Calculated properties

rev-vdW-DF2//r²SCAN+rVV10 gives the reaction SiH2Cl2(g) → SiHCl2* + H* (dissociative adsorption) at the two atoms of one dimer (bare Si and bare Si) on clean Si(001)-2×1, strained by −1.5% in its plane (2.29 nm² cell) (remark: not checked against measurements) a pre-reaction adsorption energy, negative when bound of -0.46 eV and a reaction energy ΔE, separated reactants → product of -2.16 eV. r²SCAN+rVV10 gives the etch step (*O)2SiF2 + HCl(g) → (*O)SiClF2 + *OH (HCl breaking the Si-O back bond) on amorphous SiO2 surface bearing 4.1 OH per square nanometre (Si site, starting bonds (Å): F 1.58, F 1.58, O 1.59, O 1.61, cell 1.45 nm²) (remark: not checked against measurements; one patch of a glass that a learned potential made; one site of one small amorphous model; the reference surface relaxed to a lower form; the surface is metastable, as it has a lower form) a binding energy of the reactant on the surface before reaction (negative if bound) of -0.34 eV, a ΔE_rxn (separated reactants → product) of 0.26 eV and a lowest reaction energy found among the sites, separated reactants to product of 0.02 eV.